First-principles data

beta-NiMn, uniaxial strain ε = +0.8% along [110] / PET-OMat-S (machine-learned potential) (remark: without LO-TO splitting) / highest optical phonon frequency at Γ: 244 cm^-1
CaZn2In (P4/mmm) / DFT (LDA) / density of states within about 0.2 eV of the Fermi energy: 0.511 states/eV per atom
LaN (F4̄3m, No. 216) / r²SCANh / calculated direct band gap: 3.146 eV
Heusler Co2MnGa (Fm-3m), -2% biaxial strain in the (111) plane / DFT-PBEsol / net magnetic moment μ: 1.01 μB per atom [experiment: unstrained Co2MnGa (cubic Heusler, Fm-3m): saturation moment per atom = 1.01 μB]
GaAlN₂ (P4/nmm, No. 129), strained +3% in shear between [110] and [001] / HSE06+BSE / n at 589 nm including e–h interaction: 2.483
Rb₂TeCl₄I₂ (I4/mmm, No. 139), at p = 4.5 GPa / DFT-PBEsol / volume: 28.4 A^3/atom
NbRhSn (F-43m), +1.5% uniaxial strain along [111] / GW (G₀W₀@HSE06) / calculated direct band gap: 1.466 eV
C54 TiGe₂ (Fddd, No. 70) / PET-OMat-S (machine-learned potential) / softest optical mode frequency at q = 0 (negative if unstable): 95.06 cm^-1
Cs₂SrF₄ (I4/mmm, No. 139), +1% biaxial strain in (001), no Poisson relaxation / TASK / calculated direct band gap: 9.190 eV
Zr₂CO (R3̄m, No. 166), at p = 6 GPa / DFT-r2SCAN / volume: 12.3 A^3/atom
Sn₃TeSe₈ (R3̄m, No. 166) / r²SCAN+rVV10 / calculated bandgap energy: 0.00 eV
β-SrSi2 (I41/amd) / WC / density of states within about 0.2 eV of the Fermi energy: 0.306 states/eV per atom